Task: estimate the r²SCAN result for NbO2 (I41/amd).
Answer: interband ε2 (3 eV) 1.9 and interband ε2 (5 eV) 4.2

Q: What does r²SCAN+U+rVV10 give for NaHgMnCl5 (No. 15)?
A: The distance to the next valence band of its spin is 0.00 eV.

Task: estimate the r²SCAN result for BiGeSbO6 (No. 163).
Answer: distance to the next valence band 1.12 eV

Q: What does r²SCAN give for AgTiO3 (No. 2)?
A: The elastic constant (C24) is 19.2 GPa, the elastic constant (C25) is 2.7 GPa, the elastic constant (C26) is -33.7 GPa, the elastic constant (C34) is 25.1 GPa, the elastic constant (C35) is -19.4 GPa and the elastic constant (C36) is -0.5 GPa.

Task: estimate the r²SCAN result for TbPdAl (Pnma).
Answer: electrons per atom (filled shells, Tb 5d) 2.1, band centre from the Fermi level (filled shells, Tb 5d) -2.55 eV, electrons per atom (filled shells, Pd 4d) 9.2, band centre from the Fermi level (filled shells, Pd 4d) -3.93 eV, electrons per atom (filled shells, Al 3p) 2.3 and band centre from the Fermi level (filled shells, Al 3p) -2.74 eV

Task: estimate the r²SCAN result for ruthenium monoboride (No. 109).
Answer: elastic constant (C11) 596 GPa, elastic constant (C12) 211 GPa, elastic constant (C13) 186 GPa, elastic constant (C33) 521 GPa, elastic constant (C44) 109 GPa and elastic constant (C66) 168 GPa

Q: What does r²SCAN give for La2ZnAl7 (No. 99)?
A: The plasma frequency is 4.37 eV, the rms Fermi velocity is 5.68 ×10⁵ m/s, the resistivity times mean free path is 15.9 ×10⁻¹⁶ Ω m², the lowest plasma frequency is 4.32 eV, the highest plasma frequency is 4.39 eV and the resistivity times mean free path along best axis is 15.4 ×10⁻¹⁶ Ω m².

Q: What does r²SCAN give for TiRhPdCu (No. 47)?
A: The field gradient Vzz (Ti) is 0.75 ×10²¹ V/m², the field gradient's asymmetry (Ti) is 0.90, the quadrupole coupling size (Ti) is 4.50 MHz, the highest NQR line (Ti) is 0.880 MHz, the field gradient Vzz (Rh) is -10.3 ×10²¹ V/m² and the field gradient's asymmetry (Rh) is 0.23.